Computed values

According to r2SCAN, the 11 O atoms (those within 4 Å of the defect) at an O vacancy (charge +2; the missing O was bonded to 3 Ga; nearest metals Ga at 2.0 Å, Ga at 2.5 Å, Ga at 3.1 Å, Ga at 3.5 Å and Ga at 3.5 Å) in amorphous Ga-Zn oxide (Ga:Zn = 2:1) (remark: not checked against measurements; a learned potential made the glass; without the cell's charged background, about 0.2 eV higher per unit of positive charge) has an average O 1s XPS binding-energy shift (initial-state approximation, referenced to the same atoms without the defect) of -0.06 eV.